Computed values

CaW2O6 [C2/m], evaluated at temperature T = 600 K
functional: r2SCAN+U
median heat-carrier MFP: 10 nm
κ-weighted median phonon speed: 2.5 km s⁻¹
median lifetime of heat-carrying phonons: 4.3 ps

SrSn2As2 [R-3m], hole transport
functional: HSE06+SOC
highest power factor normalised by the relaxation time at 300 K with a Seebeck coefficient of magnitude no less than 100 microvolts per K: 3.7 ×10¹⁰ W/(m K² s)
highest power factor normalised by the relaxation time at 600 K with a Seebeck coefficient of magnitude no less than 100 microvolts per K: 15 ×10¹⁰ W/(m K² s)

Hf2ZrNiPd3As4 [Pm], hole transport
functional: HSE06+SOC
Seebeck coefficient α for a doping density of 1e+18/cm³ at 300 K: -3 uV/K
Seebeck coefficient α for a doping density of 1e+19/cm³ at 300 K: -2 uV/K
Seebeck coefficient α for a doping density of 1e+20/cm³ at 300 K: 1 uV/K
Seebeck coefficient α for a doping density of 1e+21/cm³ at 300 K: 22 uV/K

BiRhTiO6 [P312], evaluated at temperature T = 300 K
functional: r2SCAN
wavenumber below which modes carry 50% of the heat in a polycrystal with 100 nm grains: 73 cm-1
wavenumber below which modes carry 90% of the heat in a polycrystal with 100 nm grains: 189 cm-1

Cu2CdSiSe4 [Pmn21]
functional: r2SCAN
slope of the CB edge energy vs. temperature at T = 300 K in a fixed cell: -0.11 meV/K
CBM ZPR (fixed lattice): -21 meV
fixed-lattice ΔE_CBM(300 K): -45 meV

Mg4GeSi [P4/mmm], evaluated at temperature T = 300 K
functional: r2SCAN
κ_L,a: 8.0 W/mK
b-axis lattice thermal conductivity: 8.0 W/mK
LTC along the c-axis: 7.3 W/mK

CsTi2Cl7 [P21/m], at 600 K
functional: r2SCAN+U+rVV10
median group velocity of heat-carrying phonons along the direction of highest thermal conductivity: 1.3 km s⁻¹
median lifetime of phonons carrying heat along the best-conducting direction: 1.1 ps

Ba3In2WO9 [P-3m1], hole transport
functional: HSE06+SOC
Seebeck coefficient α for a doping density of 1e+18/cm³ at 900 K: 821 uV/K
Seebeck coefficient α for a doping density of 1e+19/cm³ at 900 K: 623 uV/K
Seebeck coefficient α for a doping density of 1e+20/cm³ at 900 K: 425 uV/K
Seebeck coefficient α for a doping density of 1e+21/cm³ at 900 K: 226 uV/K